First-principles data

formula, space group, system, method, remark, result
Sc3Ir2Ga4, C2/m, "(001) surface, 13.9 Å film", DFT-PBEsol, -, density of states within about 0.2 eV of the Fermi level 0.577 states/eV per atom
3R-CuYO2, -, "Si_O defect, with 12.5% silicon", r²SCAN+rVV10, -, calculated gap between filled and empty levels 0.423 eV
KCsNH5, Cm, -, DFT-r2SCAN, -, electron effective mass 1.00 electron masses
V2CAs2, R-3m, "freestanding sheet, 2-layer slab", mBEEF, -, density of states within about 0.2 eV of the Fermi level 0.637 states/eV per atom
Ag5LiY4La2, I4/mmm, -, DFT-r2SCAN, -, density 6.471 g/cm³; mean distance to the nearest neighbour 3.124 Å; lattice constant a 5.201 Å; lattice constant c 22.38 Å; mean distance from Ag to its 13 nearest neighbours 3.374 Å; mean distance from Li to its 13 nearest neighbours 3.330 Å
Pt3Zr2Si4(110), Cmce, 7.6 Å thick film, DFT (LDA), -, work function 4.59 eV
PdSrSb(11-20), P63/mmc, 11.2 Å thick film, DFT-r2SCAN, -, mean distance to the nearest neighbour 2.827 Å; distance between the film's outermost nuclei 9.397 Å; shortest distance between two atoms 2.550 Å
Mn2CrSi(110), Fm-3m, 9.8 Å thick film, DFT-PBEsol, doubtful, mean distance to the nearest neighbour 2.367 Å; distance between the film's outermost nuclei 8.134 Å; shortest distance between two atoms 2.327 Å